Within r²SCAN, a Ba4V2O8Te(001) slab in C2/m is found to have a surface energy of 0.22 J/m².
Within r²SCAN, a (010)-oriented surface of sillimanite (Al2SiO5) is found to have a surface energy of 0.77 J/m².
Within r²SCAN, a Hf3ZrC4(311) slab in Pm-3m is found to have a surface energy of 3.27 J/m².
Within r²SCAN, a SrMgB2O5(100) slab in P2_1 is found to have a surface energy of 0.78 J/m².
a Rh4GeB(114) slab in Pnma was studied in r²SCAN, where its surface energy equals 1.75 J/m².
Within r2SCAN+rVV10, a (21-30)-oriented surface of LaSb (lanthanum antimonide) in P6_3/mmc is found to have a surface energy of 0.27 J/m².
a Pt6Al3Ge2Si(100) slab in P2_1 was studied in r²SCAN, where its surface energy equals 1.35 J/m².
Within r2SCAN+rVV10, a Cd2Be3Se4S(310) slab in Cmc2_1 is found to have a surface energy of 0.55 J/m².
a KBa6CaBi3Te3(3-1-21) slab in R3 was studied in r2SCAN+rVV10, where its surface energy equals 0.57 J/m².
a Ba5Bi3(0001) slab in P6_3/mcm was studied in r2SCAN+rVV10, where its surface energy equals 0.46 J/m².
a Na2CuSbSe4(101) slab in I-4 was studied in r²SCAN, where its surface energy equals 0.21 J/m².
The (101) surface of Zn8Ga4TaSb3N16 in P-4 was studied in r²SCAN (remark: may be polar), where its surface energy equals 1.96 J/m².
Within r2SCAN+rVV10, a Cu3SbTe4(110) slab in I-42m is found to have a surface energy of 0.43 J/m².
The (11-23) surface of Sr7Nb2O12 in R32 was studied in r²SCAN (remark: may be polar), where its surface energy equals 1.02 J/m².
a MoZn4In8Sn3P16(111) slab in P-4m2 was studied in r²SCAN (remark: perhaps lowered by a distortion), where its surface energy equals 0.87 J/m².
Within r²SCAN, the (010) surface of Si2AsH4 in Fddd (remark: may be polar) is found to have a surface energy of 0.23 J/m².
The (0001) surface of WB2S4 in P3m1 was studied in r2SCAN+rVV10, where its surface energy equals 0.18 J/m².
Within r²SCAN, the (102) surface of Al4CON2 in I-42m is found to have a surface energy of 2.35 J/m².
a Ba5NiBi3(10-12) slab in P6_3/mcm was studied in r²SCAN (remark: perhaps lowered by a distortion), where its surface energy equals 0.36 J/m².
Within r²SCAN, a Li3ScAl2C3(011) slab in Imm2 (remark: may be polar) is found to have a surface energy of 1.54 J/m².
a Mg11BeSnSi11As24(10-1) slab in P1 was studied in r²SCAN, where its surface energy equals 0.80 J/m².
Within GGA-PBEsol, the (211) surface of ZrZn2Al in P4/mmm is found to have a surface energy of 1.99 J/m².
Within r²SCAN, the (21-31) surface of In2WN4 in R-3 is found to have a surface energy of 1.27 J/m².
an Al3TaN4(10-11) slab in P6_3mc was studied in r²SCAN (remark: may be polar), where its surface energy equals 2.18 J/m².
a CoNiB2(102) slab in P2_1/m (spin-unpolarized) was studied in r²SCAN, where its surface energy equals 2.38 J/m².
a LiAc2AgO4(211) slab in P4/mmm was studied in r²SCAN, where its surface energy equals 0.80 J/m².
Within r²SCAN, a Zr6C5O(10-1) slab in C2/m is found to have a surface energy of 1.65 J/m².
Within r2SCAN+rVV10, a NaSr4GaAs2Te3(102) slab in P2_1/c is found to have a surface energy of 0.47 J/m².
Within r²SCAN, a Pd20Sn13(001) slab in C2 is found to have a surface energy of 1.08 J/m².
Within r²SCAN, a HfGaAl2(112) slab in I4/mmm is found to have a surface energy of 1.60 J/m².
a CoAl3(201) slab in Pnma (spin-unpolarized) was studied in r²SCAN, where its surface energy equals 1.64 J/m².
Within r2SCAN+rVV10, a CuAlBPN4(112) slab in I-4 (remark: may be polar) is found to have a surface energy of 2.41 J/m².